First-principles data

[transition-state theory on HSE06-D3(BJ)//r²SCAN+rVV10] amorphous Si₃N₄ film surface with NH₂ and NH site densities of 4.3 and 4.3 nm⁻², respectively, reaction [C9H21NO3Si]H* + Ru(EtCp)2 → [C9H21NO3Si]Ru(EtCp)* + EtCpH (Ru(EtCp)2 = bis(ethylcyclopentadienyl)ruthenium) at a full inhibitor layer of (3-aminopropyl)triethoxysilane (bound by APTES → SiC9H22NO3* + H*; 1.7 per nm²), 1.16 nm² slab cell, gas phase at 10 Pa (remark: not checked against measurements; a spectator ligand has slipped on or left its metal; an unconfirmed saddle; its edge-sharing tetrahedra may be unusually reactive; one patch of a glass that a learned potential made; the reference layer relaxed to a lower form; the separated products may be too high; the slab has a lower form; with estimated vibrations): base-10 logarithm of the per-site net rate in s⁻¹ at 150 °C, assuming no competing reactions = -37.1, base-10 logarithm of the per-site net rate in s⁻¹ at 250 °C, assuming no competing reactions = -30.3, base-10 logarithm of the per-site net rate in s⁻¹ at 350 °C, assuming no competing reactions = -25.7